1. AlTi3C2 MAX phase, sulfur at the carbon position, 1 of 16 replaced: r2SCAN a-axis length 3.092 angstrom, cell length c 18.64 angstrom, avg. dopant–NN distance (6 neighbors) 2.280 angstrom, ΔV_atom/V_atom 1.528 %
2. MgAg2Cu (I4/mmm), (100) surface, 10.0 Å film: EAM (force field) surface formation energy 0.88 J/m2